{"formula": "CaRh3B2", "sg": "#191", "xc": "r2SCAN", "ε_2^inter(3 eV)": 10, "ε_2^inter(5 eV)": 7.1}
{"formula": "Mg2Pd5Au2", "sg": "#12", "xc": "r2SCAN", "ε_2^inter(3 eV)": 10, "ε_2^inter(5 eV)": 4.9}
{"formula": "Dy2Ni2Sn", "sg": "#127", "xc": "r2SCAN", "ε_2^inter(3 eV)": 12, "ε_2^inter(5 eV)": 6.9}
{"formula": "La2Pd5Ge2", "sg": "P4/mmm", "xc": "r2SCAN", "ε_2^inter(0.5 eV)": 50, "ε_2^inter(0.75 eV)": 26, "ε_2^inter(1 eV)": 16, "ε_2^inter(1.25 eV)": 27, "ε_2^inter(1.5 eV)": 27, "ε_2^inter(2 eV)": 20}